A neutral C atom on As's site in bare (111)B face of InAs reconstructed with 2×2 periodicity (A = 1.92 nm² per surface cell) was studied in rev-vdW-DF2//r²SCAN+rVV10 (remark: r2SCAN+rVV10 missed its lab check), where its ΔE_seg from layer 5 to an adatom position (negative values favour segregation) equals -0.07 eV, its E_seg from atomic layer 5 to a surface-layer site carrying an adatom (negative if favourable) equals 0.03 eV, its segregation energy to a threefold site of the outermost atomic layer from the fifth (negative values favor segregation) equals 0.52 eV and its relative energy of the impurity in the third vs. the fifth atomic layer (negative if the third is more stable) equals -0.22 eV.